Computed values

hydroxylated monoclinic HfO<sub>2</sub> (-111) facet with 2.3 terminal OH and 2.3 μ-OH groups per nm², F atom (bonded to Si, and to Hf of the surface) of intact adsorbed SiF2, θ = 0.76 nm⁻² by PBEsol ΔSCF on r²SCAN+rVV10 geometries (remark: its lab check passed, but had no case like this) => F 1s binding energy (referenced to the vacuum level of the adsorbate-free surface, calibrated to one measured line) 691.19 eV